First-principles data

According to SevenNet-l3i5 (machine-learned potential), Ca3SeC3 (Cmmm) has a formation enthalpy of -0.60 eV/atom.
According to HSE06+D3, HfSeH2 (R-3m) (-2% biaxial strain in the (0001) plane) has a calculated minimum direct band gap of 1.555 eV, a strain energy per atom of 8.971 meV/atom and a mean in-plane normal stress in the tension-positive convention of -5.740 GPa.